Simulation summary

Hf4MgN2O [P-6m2]
functional: SevenNet-0 (machine-learned potential)
remark: without LO-TO splitting
highest Γ-point phonon frequency: 441 cm⁻¹

MgAg2Cl2Br2 [#65]
functional: GGA-PBEsol
remark: without LO-TO splitting
highest Γ-point phonon frequency: 286 cm⁻¹

Hg2CdMgS4 [#156]
functional: MACE-MPA-0 (machine-learned potential)
remark: without LO-TO splitting
highest Γ-point phonon frequency: 329 cm⁻¹

Mg4Zn3O7 [R-3m]
functional: rigid-ion Morse (force field)
remark: without LO-TO splitting
highest Γ-point phonon frequency: 725 cm⁻¹

InGaAlP3 [P3m1], on the lattice of InGaAlAs3
functional: PET-MAD-S 1.6 (machine-learned potential)
remark: without LO-TO splitting
highest Γ-point phonon frequency: 396 cm⁻¹

Al4CuNiRh2 [#38]
functional: PET-OMat-S (machine-learned potential)
remark: without LO-TO splitting
highest Γ-point phonon frequency: 359 cm⁻¹

K2GeI6 [#87]
functional: SevenNet-l3i5 (machine-learned potential)
remark: without LO-TO splitting
highest Γ-point phonon frequency: 156 cm⁻¹

CrTa2HfC3 [#160]
functional: PET-OMat-S (machine-learned potential)
remark: without LO-TO splitting
highest Γ-point phonon frequency: 665 cm⁻¹